crystal & system & method & remark & dopant segregation energy from the center of the film (negative when segregation is favored) [eV per Ti] \\
\hline
a free-standing (111) film of 6 cation layers cut from monoclinic (P21/c) ZrO2 & bare, doped with 1 Ti for Zr per 49 Å² cell, dopants in the outermost cation layer & one-shot HSE06 on r²SCAN+rVV10 orbitals and geometries & the same calculation in r2SCAN+rVV10 missed its lab check & -0.395 \\